Formula, System, Theory, Remark, Shortest lattice parameter of the pseudocubic cell [Å], Intermediate pseudocubic lattice constant [Å], Pseudocubic long-axis length [Å]
In-doped antipolar orthorhombic Pbca ZrO₂ with 6.25% In on the cation sites and 1.56% charge-compensating O vacancies on the O sites, "fully relaxed, single Zr₃₀In₂O₆₃ SQS", PBEsol, not checked against measurements, 5.030, 5.092, 5.249
"vacancy-compensated antipolar Pbca-Hf₀.₅Zr₀.₅O₂ (6.25 cation% Y, 6.25 cation% Gd, 3.12% of O sites vacant)", "fully relaxed, single Hf₁₄Zr₁₄Y₂Gd₂O₆₂ SQS", LDA, not checked against measurements, 5.035, 5.082, 5.184
"P21/c ZrO₂ doped with 6.25% Si on cation sites, the dopants filling adjacent cation planes in turn perpendicular to the b axis of the polar phase", "σ = 0, Zr₃₀Si₂O₆₄ supercell", PBEsol, not checked against measurements; the monoclinic phase is strongly distorted, 5.109, 5.145, 5.337
"Si:Hf₀.₅Zr₀.₅O₂, monoclinic P21/c, with Si on 3.12% of cation sites and uncompensated V_O on 1.56% of O sites", "fully relaxed, single Zr₁₆Hf₁₅SiO₆₃ SQS", LDA, not checked against measurements, 5.040, 5.142, 5.221
polar orthorhombic (Pca21) Hf0.5Zr0.5O2 with Gd on 6.25% of the cation sites and compensating vacancies on 1.56% of the O sites, "clamped to the polar phase's (111) plane at +2% biaxial strain, in its own lowest orientation, one quasi-random Hf15Zr15Gd2O63 cell", PBEsol, not checked against measurements, 5.097, 5.120, 5.298
Si-doped antipolar orthorhombic Pbca HfO₂ with 6.25% of the cation sites occupied by Si, "Hf₃₀Si₂O₆₄ SQS supercell, one configuration, matched to the polar phase's (001) plane at 0% biaxial strain, own lowest-energy orientation", LDA, not checked against measurements, 4.948, 4.963, 5.207
tetragonal P42/nmc ZrO₂, "coherent with the (011) plane of the polar phase at -2% biaxial strain, in its own most stable orientation", r2SCAN+rVV10, not checked against measurements, 5.064, 5.064, 5.165
m-phase HfO₂ (P21/c) containing gadolinium at 3.12% and tantalum at 3.12% of all cations, "fully relaxed, single Hf₃₀GdTaO₆₄ SQS", PBEsol, not checked against measurements, 5.104, 5.185, 5.275
Ti-doped monoclinic HfO₂ (P21/c) with 6.25% of cation sites substituted, "Hf₃₀Ti₂O₆₄ SQS supercell, one configuration, matched to the polar phase's (111) plane at -2% biaxial strain, own lowest-energy orientation", r2SCAN+rVV10, not checked against measurements; the monoclinic phase is strongly distorted, 5.003, 5.124, 5.332
"Sc-doped, O-deficient tetragonal ZrO₂ (P42/nmc) with Sc on 6.25% of cation sites and compensating vacancies on 1.56% of O sites", "Zr₃₀Sc₂O₆₃ SQS supercell, one configuration, matched to the polar phase's (111) plane at 0% biaxial strain, own lowest-energy orientation", PBEsol, not checked against measurements, 5.069, 5.073, 5.168
"Sc-doped, O-deficient tetragonal Hf₀.₅Zr₀.₅O₂ (P42/nmc) with Sc on 6.25% of cation sites and compensating vacancies on 1.56% of O sites", "Hf₁₅Zr₁₅Sc₂O₆₃ SQS supercell, one configuration, matched to the polar phase's (001) plane at 0% biaxial strain, own lowest-energy orientation", r2SCAN, not checked against measurements, 5.051, 5.076, 5.257
"tetragonal P42/nmc ZrO₂ with Mg and W substituting 3.12% and 3.12% of the cations, respectively", "fully relaxed, single Zr₃₀MgWO₆₄ SQS", PBEsol, not checked against measurements, 5.068, 5.070, 5.201
"Gd-doped, O-deficient tetragonal ZrO₂ (P42/nmc) with Gd on 12.5% of cation sites and compensating vacancies on 3.12% of O sites", "Zr₂₈Gd₄O₆₂ SQS supercell, one configuration, matched to the polar phase's (111) plane at 0% biaxial strain, own lowest-energy orientation", PBEsol, "not checked against measurements; the tetragonal cell is distorted, and is tetragonal only on average", 5.144, 5.148, 5.151
"tetragonal P42/nmc HfO₂ with Al and Ta substituting 6.25% and 6.25% of the cations, respectively", "Hf₂₈Al₂Ta₂O₆₄ SQS supercell, one configuration, matched to the polar phase's (001) plane at 0% biaxial strain, own lowest-energy orientation", r2SCAN+rVV10, "not checked against measurements; the tetragonal cell is distorted, and is tetragonal only on average", 4.979, 5.076, 5.233
"tetragonal (P42/nmc) ZrO2 with La on 12.5% of the cation sites, Si on 6.25% of the cation sites and compensating vacancies on 3.12% of the O sites", "stress-free, one quasi-random Zr26La4Si2O62 cell", HSE06, "not checked against measurements; the tetragonal cell is distorted, and is tetragonal only on average", 5.150, 5.197, 5.206
"Ga-doped, O-deficient tetragonal ZrO₂ (P42/nmc) with Ga on 6.25% of cation sites and compensating vacancies on 1.56% of O sites", "Zr₃₀Ga₂O₆₃ SQS supercell, one configuration, matched to the polar phase's (111) plane at +1% biaxial strain, own lowest-energy orientation", PBEsol, not checked against measurements, 5.076, 5.080, 5.202